Simulation summary

Task: estimate the hybrid DFT (HSE06) result for a film with its surfaces parallel to the (110) planes of Zn<sub>2</sub>AuLa<sub>3</sub> (~8 Å thick, outermost Au replaced by Ag).
Answer: density of states within about 0.2 eV of the Fermi level 0.841 states/eV per atom

Task: estimate the r2SCAN+SOC result for the (010) ZnLa<sub>2</sub>Si surface (P2<sub>1</sub>/m) (10.3 Å thick film).
Answer: density of states within about 0.2 eV of the Fermi level 0.887 states/eV per atom

Task: estimate the DFT (PBEsol) result for the (100) Cu<sub>3</sub>Ag<sub>4</sub> surface (I4mm) (7.1 Å thick film) (remark: doubtful).
Answer: density of states within about 0.2 eV of the Fermi level 0.323 states/eV per atom

Q: What does r2SCAN+SOC give for the neutral Zn<sub>Rh</sub> defect in Zn<sub>2</sub>RhIr<sub>2</sub>Y<sub>3</sub>Mg (Amm2) (36-site supercell, all Δμ = 0 relative to the elemental phases) (remark: doubtful: it includes the strain energy of another functional's geometry)?
A: The formation energy is 1.24 eV.

Task: estimate the PET-OMat-S (machine-learned potential) result for ordered Sn<sub>0.5</sub>Ge<sub>0.25</sub>Si<sub>0.25</sub> (Ama2).
Answer: lowest optical phonon at the zone centre (negative if imaginary) 19.86 cm⁻¹

Q: What does DFT (r2SCAN) give for the (100) surface of Pt5Sn (Cmmm) (10.0 Å film)?
A: The mean distance to the nearest neighbour is 2.753 Å, the distance between the film's outermost nuclei is 8.423 Å and the shortest distance between two atoms is 2.717 Å.

Q: What does HSE12s give for a film with its surfaces parallel to the (100) planes of Zn<sub>2</sub>Ge<sub>3</sub>O<sub>8</sub> (slab thickness of about 10 Å, surface indexed in the ordered cell)?
A: The computed smallest direct gap is 5.017 eV.

Task: estimate the WC result for AuAgCu<sub>4</sub>Y<sub>6</sub> (I4/mmm).
Answer: computed band gap 0.00 eV

Q: What does PET-OMat-S (machine-learned potential) give for Pb<sub>2</sub>Pt<sub>5</sub>Hf (I4/mmm)?
A: The formation energy is -0.28 eV/atom.

Q: What does DFT (PBEsol) give for SnPt<sub>2</sub>Sr<sub>2</sub> (C2/c)?
A: The formation energy is -0.87 eV/atom.

Q: What does DFT (r2SCAN) give for ZrNa<sub>2</sub>Ge<sub>2</sub>O<sub>7</sub> (P-1)?
A: The formation energy is -2.38 eV/atom.

Q: What does DFT (PBEsol) give for Pt substituting for Ga in rock-salt GaN (Fm-3m) (1 in 27)?
A: The substitution energy is 2.57 eV.